Computed values

crystal, space group, case, theory, result
dipalladium trioxide, Cmmm, "neutral Pd vacancy (site 2 of 3), 30-atom host supercell", r2SCAN meta-GGA, mean outward displacement of first-shell atoms from the defect site 0.008 Å; largest host-atom relaxation distance 0.079 Å
MoW3V3, P-1, "(100)-oriented surface, slab thickness = 9.2 Å", DFT-LDA, workfunction 4.38 eV
Sb2CrS6, P-1, "P substituting for S (next to 1 Cr and 2 Sb), sublattice concentration 1/24", rVV10, a 3.660 Å; lattice parameter b 7.211 Å; c-axis length 8.021 Å; average distance from the impurity site to the 3 nearest atoms 2.547 Å; change in average atomic volume -0.135 %
Ni5Ir4, I4/mmm, "neutral Ir vacancy, 27-atom host supercell", DFT (PBEsol), density of states within about 0.4 eV of the Fermi energy 1.524 states/eV per atom
Cs4La4SeS3Te4, R3m, -, SG4, E_form -1.59 eV per atom
AuAsTe, P21/c, "(110) surface, 8.4 Å film", PET-MAD-S 1.6 (machine-learned potential), surface energy σ 0.45 J/m²
HgHI, P1, "2D slab, number of layers: 1", DFT-LDA, conduction band minimum below the vacuum level 4.28 eV
Sr2IrRhO8, C2, -, MACE-MPA-0 (machine-learned potential), Hill shear modulus 19.95 GPa; isotropic Young's modulus in the Voigt–Reuss–Hill (VRH) scheme 53.83 GPa; maximum zone-centre vibrational frequency of the computational cell 674.7 cm^-1; enthalpy of mixing ΔH_mix from the C2/c end members SrIrO4 and SrRhO4 -19.47 meV atom⁻¹; Poisson's ratio (Voigt–Reuss–Hill average) 0.349; isotropic aggregate VP 4.008 km s⁻¹